First-principles data

We ran r2SCAN on orthorhombic NiGe [Pnma] (biaxial ε_∥ = +1.6%, (010) plane) and found that its lowest optical phonon frequency at Γ (imaginary shown as negative) is 107.0 cm⁻¹.

When cubic Ni₄InGe₃ [Im-3m] is calculated with PBEsol, the lowest optical phonon frequency at Γ (imaginary shown as negative) is -48.07 cm⁻¹.

We ran PBEsol on CuAu-type NbIr and found that its lowest optical phonon frequency at Γ (imaginary shown as negative) is 151.3 cm⁻¹.

When tetragonal MgYSn₂ [P4/mmm] is calculated with HSE06, the lowest optical phonon frequency at Γ (imaginary shown as negative) is 85.08 cm⁻¹.